FeCo2Ni (P4/mmm), -1% uniaxial strain along [100]
functional: PET-OMat-S (machine-learned potential)
volume: 11 Å3/atom

GaB₅N₅P (P3m1)
functional: r2SCAN+rVV10
volume: 9 Å3/atom